Computed values

NbVO4 (space group Cmcm, No. 63) / SevenNet-0 (machine-learned potential) (remark: doubtful: the cell and its end members may not have kept one structure) / energy of mixing from VO2 and NbO2 in the Cmcm structure: -191.0 meV/atom